Simulation summary

Compound  Symmetry  Case  Functional  Remark  Maximum zone-center phonon frequency (no LO-TO splitting) [cm-1]
Hg2Cd4S3TeSe2  Cm  -  SevenNet-0 (machine-learned potential)  without LO-TO splitting  257
Al3InP2SbAs  Amm2  pressure: 4.5 GPa  SG4  without LO-TO splitting  433
InBN2  P-4m2  biaxially strained by -0.75% in the (110) plane  PBEsol  without LO-TO splitting  886
IrLiO2  R-3m  -  BEEF-vdW  without LO-TO splitting  466
AgCu5  P4/mmm  +1.5% uniaxial strain along [110], other dimensions held  PET-OMAD-S (machine-learned potential)  without LO-TO splitting  238
Ca3N2  R-3c  -  PBEsol  without LO-TO splitting  433
SiS  Cmc21  +3% (010) biaxial strain, out-of-plane dimension fixed  r2SCAN+D3(BJ)  without LO-TO splitting  572
Al3CoTa2  R-3m  -  LDA  without LO-TO splitting  557